At the r2SCAN level, a random alloy of La3Ir0.75Nb0.25O7 (Cmcm) shows a mean Ir–O NN distance of 1.99 Å and a mean Nb–O NN distance of 2.00 Å.
At the r²SCAN+rVV10 level, a random mixed crystal of AgAlTe1.792S0.208 (I-42d, no. 122) shows a mean Ag–Te NN distance of 2.78 Å, a mean Ag–S NN distance of 2.59 Å, a mean Al–Te NN distance of 2.62 Å and a mean Al–S NN distance of 2.30 Å.
At the r²SCAN+rVV10 level, a random alloy of Bi0.429Sb3.571GeTe7 (P-3m1) shows a mean Bi–Te NN distance of 3.14 Å and a mean Sb–Te NN distance of 3.09 Å.
At the r2SCAN level, a random mixed crystal of Nb0.5Gd0.5B2 (P6/mmm, no. 191) shows a mean Nb–B NN distance of 2.55 Å and a mean Gd–B NN distance of 2.61 Å.
At the r2SCAN level, a random mixed crystal of YMg0.5Au0.5 (Pm-3m, no. 221) shows a mean Y–Mg NN distance of 3.25 Å and a mean Y–Au NN distance of 3.15 Å.
According to r2SCAN, a random mixed crystal of MgSi0.875Ge0.125N2 (Pna2_1, no. 33) has a mean Si–N NN distance of 1.75 Å and a mean Ge–N NN distance of 1.85 Å.
According to r2SCAN, a random mixed crystal of Hf0.625Mo0.375O2 (P2_1/c, no. 14) has a mean Hf–O NN distance of 2.14 Å and a mean Mo–O NN distance of 2.10 Å.
According to r2SCAN, a random mixed crystal of Sr1.5Ba1.5V2O8 (R-3m, no. 166) has a mean Sr–O NN distance of 2.75 Å and a mean Ba–O NN distance of 2.83 Å.
At the r2SCAN level, a random mixed crystal of Ga0.733Ir0.267As (F-43m, no. 216) shows a mean Ga–As NN distance of 2.46 Å and a mean Ir–As NN distance of 2.38 Å.
At the r2SCAN level, a random alloy of CoAl0.733Ga0.267 (Pm-3m) shows a mean Co–Al NN distance of 2.46 Å and a mean Co–Ga NN distance of 2.46 Å.
At the r2SCAN level, a random mixed crystal of Co2Mn0.5Nb0.5Ga (Fm-3m, no. 225) shows a mean Co–Mn NN distance of 2.51 Å and a mean Co–Nb NN distance of 2.52 Å.
According to r2SCAN, a random mixed crystal of Ti0.75Hf0.25O2 (Pbca, no. 61) has a mean Ti–O NN distance of 1.97 Å and a mean Hf–O NN distance of 2.07 Å.